Simulation summary

HSE06 on r²SCAN+rVV10 geometries run on tetragonal P42/nmc ZrO2 co-doped with Ga on 12.5% of cation sites and F on 6.25% of anion sites, stress-free, one quasi-random Zr28Ga4O60F4 cell (remark: not checked against measurements) finished: highest occupied level relative to that of the polar Pca2_1 phase, aligned at the anions = -0.09 eV, ΔEC relative to the polar Pca21 phase (aligned at the anions) = 0.07 eV
r²SCAN+rVV10 run on clean W(110) surface, reaction MoCp2H2 → MoH(C5H5)2* + H* (MoCp2H2 = bis(cyclopentadienyl)dihydridomolybdenum), 1.13 nm² cell finished: net Bader charge of the reacting W atom at the TS = 0.26 e, net Bader charge of the reacting Mo atom at the TS = 0.89 e, net Bader charge of the reacting H atom at the TS = -0.38 e
r²SCAN-D4/SMD//B3LYP-D4 with no outer waters and a literature proton hydration energy run on the aqueous equilibrium [Cu(CH2N5)(H2O)5]⁺ ⇌ [Cu(CH2N5)(OH)(H2O)3] + H2O + H⁺, ligand, in any protonation state: 5-aminotetrazolate (remark: the same calculation in ωB97M-V/SMD missed its lab check; the method's mean absolute error on like measurements is 4.0 log units) finished: pK_a at 25 °C = 4.8
HSE06 on r²SCAN geometries run on InGaZnO4 (amorphous, quench rate = 3 K/ps), Zn atom (bonded to 4 O; 3.25 Å from the defect) at an O vacancy holding one H (charge +1; as H on metal; the missing O was bonded to 2 In and 1 Ga; nearest metals Ga at 1.8 Å, In at 2.0 Å, In at 2.4 Å, Zn at 3.2 Å and Zn at 3.3 Å) (remark: such values missed their lab check; a learned potential made the glass; the sign means little, as η is near 1) finished: zinc-67 quadrupolar coupling C_Q = -16.9 MHz
r²SCAN+rVV10 run on Si(100)-(2×1):H with H–Si–Si–H dimers, surface Si atom (bonded to H and 3 Si, and to Ru of the adsorbate; 0.2 Å below the adsorbate-free surface's top heavy atom) beside the adsorbed product of the step Si-H* + Ru(EtCp)(dmpd) → Si-Ru(EtCp)* + Hdmpd (dmpd = 2,4-dimethylpentadienyl), coverage 0.85 per nm² (remark: the product may have lower forms) finished: bonded Si–H distance = 1.71 Å, min. Si-Si bond distance = 2.33 Å, largest bond length d(Si–Si) = 2.34 Å, silicon–ruthenium bond distance to the adsorbate = 2.50 Å
r²SCAN+rVV10 run on amorphous SiO2 with 4.1 OH per nm², reaction [C4H9O3P]H* + MoF6 → [C4H9O3P]MoF5* + HF at a full inhibitor layer of butylphosphonic acid (bound by BuPO3H2 + OH* → PC4H10O3* + H2O; 3.4 per nm²), less one molecule per cell,, 1.45 nm² cell (remark: not checked against measurements; one patch of a glass that a learned potential made; the separated products may be too high; the slab has a lower form) finished: net reaction energy with reactants and products at infinite separation = 0.38 eV
PBEsol ΔSCF on r²SCAN+rVV10 geometries run on bare Ru(0001), Cl atom (in Cl3MoO; bonded to Mo, and to 2 Ru of the surface; one of 2 alike) of the adsorbed product of the step MoOCl4 → MoOCl3* + Cl*, coverage 0.99 per nm² (remark: not checked against measurements; the product may have lower forms) finished: Cl 2p3/2 binding energy shift relative to Cl bonded to Mo in gas-phase MoOCl4 (work function of the adsorbate-free surface added) = -1.87 eV
optB88-vdW//rev-vdW-DF2 run on the reaction Al(CH3CH(CH2)CH3)2(Me-amd)* → Al(CH3CH(CH2)CH3)2* + Me-amd* on Al/Ni-terminated NiAl(110), Me-amd: N,N'-dimethylacetamidinate (remark: this method puts whole depositions too far uphill) finished: reaction energy for separately adsorbed reactants and products = -0.02 eV
r²SCAN+rVV10 run on F2 adsorbed on bare Ge(100), with buckled dimers (p(2×2)), coverage 0.78 per nm², reacted: split into 2 × F (on Ge), 1 F-F bond opened finished: shortest bond from adsorbate F to surface Ge = 1.75 Å
one-shot HSE06 on r²SCAN+rVV10 orbitals and geometries run on T-phase (P42/nmc) HfO2 (110) film with 6 layers of metal ions and vacuum on both sides, indexed on a 3.6 × 3.6 × 5.2 Å cell, with 1 × (O added as a peroxide) on each face per 26 Å² cell (remark: this method missed its lab check; it may have no barrier to the lower form; only metastable; the k-mesh can miss a band edge) finished: depth of the bulk valence band maximum below the average of the two surface vacuum levels = 8.71 eV
r²SCAN+rVV10 run on substrate-free film of 6 cation layers cut parallel to (10-10) from a wurtzite-type GaN crystal (P63mc), in-plane lattice relaxed, with areas as cut, bare (remark: not checked against measurements) finished: mean interplanar spacing of cation planes 1 and 2 over both film surfaces, indexed from each surface inwards = 2.672 Å, mean interplanar spacing of cation planes 2 and 3 over both film surfaces, indexed from each surface inwards = 2.734 Å, mean interplanar spacing of cation planes 3 and 4 over both film surfaces, indexed from each surface inwards = 2.740 Å
r2SCAN run on polar orthorhombic (Pca21) Hf0.5Zr0.5O2 with Y on 12.5% of the cation sites and Ta on 12.5% of the cation sites, stress-free, one quasi-random Hf12Zr12Y4Ta4O64 cell, uniform polarization reversal with the polar and spacer layers swapping roles (remark: not checked against measurements) finished: ΔE between final and initial polarization states, E_final − E_initial, with dopants kept on their original sites = -8.3 meV per formula unit, spontaneous polarization Ps (half the switched charge along c) = 50.1 μC/cm²
PBE0-D3(BJ)//ωB97X-D3(BJ) run on gas-phase dissociative ionization e⁻ + RhCp(NH3) → RhCp + NH3⁺ + 2 e⁻ (remark: not checked against measurements) finished: thermodynamic threshold energy at 0 K = 11.07 eV
PBE0-D3(BJ) on r²SCAN+rVV10 geometries run on Si32P4O74 model of phosphosilicate glass with one phosphorus atom per eight silicon atoms, one CO molecule (remark: not checked against measurements; the glass is a bond-switching model; in some cells what the saddle joins is unconfirmed, or the top is approximate, as no saddle converged) finished: median Ea for permeation (highest transition state on the easiest route through the glass vs. the free gas, n = 5 cells) = 0.78 eV, median of ETS − E_min for diffusion over 5 cells (TS: highest point of the easiest path through the glass, min: lowest-energy site) = 1.10 eV
r2SCAN run on α-aluminum oxide (space group R-3c), H–O complex (H_i–O_i), charge +1 (remark: such values missed their lab check) finished: initial-state O 1s core-level shift ΔEB with respect to the perfect crystal for the atom at 0.7 Å from the defect centre = 3.00 eV, initial-state O 1s core-level shift ΔEB with respect to the perfect crystal for the atom at 1.7 Å from the defect centre = 1.91 eV, initial-state O 1s core-level shift ΔEB with respect to the perfect crystal for the atom at 1.8 Å from the defect centre = 2.49 eV, initial-state O 1s core-level shift ΔEB with respect to the perfect crystal for the atom at 2.2 Å from the defect centre = 0.40 eV, initial-state O 1s core-level shift ΔEB with respect to the perfect crystal for the atom at 2.3 Å from the defect centre = 0.47 eV, initial-state O 1s core-level shift ΔEB with respect to the perfect crystal for the atom at 2.4 Å from the defect centre = 0.83 eV
r2SCAN run on Ge DB backed by three Ge atoms near the Ge(001)/GeO2 interface, interface model 2, 2.3 Å into the Ge from interface 1, Fermi level at the VBM of Ge, against H2 molecules (remark: one site in one model; not checked against measurements) finished: defect formation energy from the H-passivated site, charge state +1 = 1.24 eV, defect formation energy from the H-passivated site, charge state 0 = 0.81 eV, defect formation energy from the H-passivated site, charge state -1 = 0.61 eV
LDA run on perovskite SrTiO3 with 1 Mg for Ti and 2 La for Sr in 8 formula units, lowest arrangement found, stress-free, space group P1, pseudocubic axes a ≤ b ≤ c, single domain at 0 K and fixed strain (remark: the same calculation in r2SCAN+rVV10 missed its lab check; functionals disagree on how polar it is; the cell is polar, so this may be a frozen ferroelectric's response; omits the quantum motion that keeps real SrTiO3 non-polar) finished: lowest principal static dielectric constant = 122, intermediate principal static dielectric constant = 187, static dielectric constant κ along the highest-permittivity principal axis = 224
r²SCAN with an RPA correction run on GaP (space group F-43m), coherent twin boundary on (111), a rotation twin (remark: not checked against measurements) finished: fault energy per unit area = 19.6 mJ/m²
r2SCAN run on monoclinic tungsten(VI) oxide (WO3) (space group P2_1/c), S substitutional on O, on the 4e site with 2 W neighbours at a mean 1.97 Å finished: net atomic charge of S from Bader analysis, defect charge state +6 = 2.56 e, net atomic charge of S from Bader analysis, defect charge state +4 = 1.32 e, net atomic charge of S from Bader analysis, defect charge state 0 = -0.65 e
RPBE//rev-vdW-DF2 run on MoO2Br2(ads) on H-precovered Mo(321) with an H areal density of 10.8 × 10^14 cm⁻², 1.11 nm² cell (remark: the same calculation in rev-vdW-DF2 missed its lab check on clean surfaces; it may split as it lands; a ligand has nearly left the adsorbed molecule) finished: adsorption energy E_ads (negative = bound) = -2.65 eV
harmonic transition-state theory on RPBE//rev-vdW-DF2 run on reaction of adsorbed cyclo[CCHCH(O)CHCHCH] with adsorbed O to adsorbed cyclo[CCCH(O)CHCHCH] and OH on Ir(211) finished: log10 of the forward rate coefficient in s⁻¹ per surface site at 200 °C, for unit coverages of the reactants = -3.9, log10 of the forward rate coefficient in s⁻¹ per surface site at 300 °C, for unit coverages of the reactants = -0.9, log10 of the forward rate coefficient in s⁻¹ per surface site at 400 °C, for unit coverages of the reactants = 1.2, log10 kb (s⁻¹ per site, unit coverages) at 300 °C = 0.1
ωB97M-V//ωB97X-D3(BJ) run on gaseous TaCl(OMe), name: chloro(methoxo)tantalum (remark: not checked against measurements; a ground state's spin is unsure; spin-contaminated) finished: VIE = 7.57 eV, adiabatic IP = 7.31 eV, E(neutral) − E(anion) with both at the neutral equilibrium geometry = 0.75 eV, adiabatic electron affinity Eea = 0.84 eV
rev-vdW-DF2 run on Hf(OMe)4 adsorbed on TiN(111), with a full layer of O in the places of the next N, coverage 1.08 per nm², reacted: split into HfC3H9O3 (on O) and CH3O (on Ti), 1 Hf-O bond opened (remark: not checked against measurements; an idealized termination; counts from the monomer, though the vapour can be largely dimers; other products may be lower) finished: energy of reactive adsorption from the gas phase, negative for exothermic adsorption = -2.18 eV
LDA on r²SCAN+rVV10 geometries run on freestanding (001)-oriented ZrO2 thin film 6 cation layers thick, cut from the ferroelectric orthorhombic Pca2_1 phase, polar axis c, in-plane lattice relaxed, with areas as cut, bare, faces named by its polarization as cut (remark: not checked against measurements; the film left that phase as it relaxed, and what it became depends on the search) finished: surface excess energy per unit area relative to the parent crystal, averaged over both sides = 1.152 J/m², ΔE vs. bulk monoclinic (P21/c) = 359.9 meV per cation, vacuum level of the positively polarized surface relative to the negatively polarized surface = 0.01 eV
rev-vdW-DF2 run on Mo(NH2)F2* + H* → Mo(NH2)F* + HF* on the Mo/N-terminated β-Mo2N(001) surface (remark: this method missed its lab check) finished: ETS − EIS, with the reactants adsorbed separately as the initial state = 1.64 eV
HSE06 run on Y substituting for S in free-standing monolayer 2H-MoS2 finished: lowest-energy charge state for a mid-gap Fermi level = 0.00 e, upper limit of the stable charge-state range = 1 e, lower end of the range of stable charges = -1 e
PBE0-D3(BJ) on r²SCAN+rVV10 geometries run on a-SiBCN containing 8 at.% H (Si28B24N54C8H10 cell), reaction Si-N + H2O → Si-OH + H-N of one molecule with one Si-N bond, at one 1.71 Å bond picked as typical, with the attacked Si bonded to 3 N and 1 C, and the leaving N to 1 H and 2 Si at angles of 114° and 128° to the bond (remark: the same calculation in r2SCAN+rVV10 missed its lab check on reaction energies; the glass is a bond-switching model; this glass's gap and easiest reactions may be those of defects; the attacked bond doesn't fully break) finished: E(product) − E(empty glass) − E(free molecule) = 1.14 eV
HSE06 on r²SCAN geometries run on a-In–Ga–Zn–O with cation ratio In:Ga:Zn = 2:2:1, O atom (bonded to 1 In, 1 Ga and 1 Zn at 1.82 to 2.13 Å), defect-free, quenched sample 2 (remark: such values missed their lab check; a learned potential made the glass) finished: ¹⁷O NMR quadrupolar coupling parameter C_Q = 5.47 MHz
r2SCAN run on interstitial H in a stack of amorphous HfO2 between W(110) electrodes with 6.2 more O per nm², 1.2 Å from the electrode's outer plane at interface 1, 8.8×10¹³ per cm² (remark: one site in one model; not checked against measurements) finished: E_f at the electrode's EF (H2 molecule reference) = -0.54 eV
r²SCAN+rVV10 with PBEsol's Born charges and ε∞ run on rutile-type TiO2 with 1 La and 1 V substituted on the Ti sublattice per 8-formula-unit cell, lowest arrangement found, stress-free, space group P1, the ideal rutile cell's axes a ≤ b, single domain at 0 K and fixed strain (remark: this method missed its lab check; the rutile cell is partly reconstructed; the cell is polar, so this may be a frozen ferroelectric's response; undoped rutile TiO2 comes out much too soft) finished: lowest principal static dielectric constant = 17.9, intermediate principal static dielectric constant = 36.2, static dielectric constant κ along the highest-permittivity principal axis = 49.9
r²SCAN with semicore states run on a-In–Ga–Zn–O with cation ratio In:Ga:Zn = 3:1:2, Zn atom (bonded to 5 O at 1.96 to 2.32 Å), defect-free, quenched sample 7 (remark: such values missed their lab check; a learned potential made the glass) finished: zinc-67 quadrupolar coupling C_Q = -17.5 MHz
r²SCAN+rVV10 run on Ga-substituted AlN in the layered hexagonal phase, kept flat, with Ga at 8.33% cation-site occupancy, stress-free, one quasi-random Al44Ga4N48 cell finished: cell volume normalized per cation site = 19.59 Å^3, c/a lattice parameter ratio = 1.269